First-principles data

gas-phase dissociative ionization e⁻ + YH(tBu)2 → YH(tBu)⁺ + tBu + 2 e⁻ by r²SCAN-D4//ωB97X-D3(BJ) (remark: not checked against measurements) → thermochemical threshold energy at 0 K 7.65 eV